DFT results

formula	case	theory	remark	base-10 logarithm of the reaction probability per incident gas molecule at 300 °C, if not blocked by the layer
decomposition of surface-bound CO$_2$ to surface-bound CO and O on Mo(110) already carrying 10.7 O adatoms per nm²	1.12 nm² cell	harmonic transition-state theory on RPBE//rev-vdW-DF2	the layer has a lower arrangement that the search missed; any barrier to entering the layer is left out	-8.8
reaction Ru(PhEt)(chd)* → Ru(cyclo[CH2CHCHCHCHCH])(PhEt)* + H* on Ru(0001) precovered with 7.5 O per nm²	1.59 nm² cell, PhEt: ethylbenzene, chd: 1,3-cyclohexadiene	harmonic transition-state theory on rev-vdW-DF2	this method missed its lab check on clean surfaces' barriers; any barrier to entering the layer is left out; may be too fast, as any rise to the separated fragments isn't counted	0.0